DFT results

Task: estimate the DFT-PBEsol result for Mn8Co in I4/mmm (remark: not the ground state; doubtful).
Answer: formation energy 0.00 eV per atom

Task: estimate the DFT-PBEsol result for TaIr in Pmma.
Answer: formation energy -0.58 eV per atom

Task: estimate the SCAN result for BaCaPb2Sn4O12 in P4/mmm (remark: doubtful: it includes the strain energy of another functional's geometry).
Answer: formation energy -2.03 eV per atom

Task: estimate the DFT-HSE06 result for Ag4ZnCdAl2Te8 in C2 (remark: doubtful: it includes the strain energy of another functional's geometry).
Answer: formation energy -0.36 eV per atom

Q: What does DFT-r2SCAN give for Hf3TiCrN4 in Cm (remark: doubtful)?
A: The formation energy is -1.52 eV per atom.

Task: estimate the DFT-PBEsol result for ordered Sn0.25Si0.75 in P1.
Answer: formation energy 0.19 eV per atom

Q: What does PET-OMAD-S (machine-learned potential) give for Sc2CuS in Cmcm?
A: The formation energy is -1.15 eV per atom.

Task: estimate the DFT-r2SCAN result for hexagonal YGaO3 in P63cm.
Answer: formation energy -3.00 eV per atom